Compound	Space group	Case	Method	Result
Ta₂BP	R-3m	(11-20) slab, 8.3 Å thick film	PBEsol	⟨d_NN⟩ 2.269 angstrom; separation of the film's two opposite outermost atomic planes 7.255 angstrom; min. internuclear distance 2.155 angstrom
TaSnSe₄	P2/m	two-dimensional structure, 3 monolayers	PBE+D3(BJ)	⟨d_NN⟩ 2.613 angstrom; z_max − z_min of the atomic positions 15.04 angstrom; avg. interlayer spacing 5.939 angstrom
Sb4SeTe5	C2/m	sheet, 1 layer	r²SCAN+D3(BJ)	⟨d_NN⟩ 2.993 angstrom; z_max − z_min of the atomic positions 7.386 angstrom; a-axis length 4.218 angstrom; unit-cell edge length b 7.306 angstrom
Bi₂Sb₂Se₃Te₃	Cm	(0 1 0) slab, 6.3 Å thick film	PBE	⟨d_NN⟩ 2.743 angstrom; separation of the film's two opposite outermost atomic planes 4.377 angstrom; min. internuclear distance 2.478 angstrom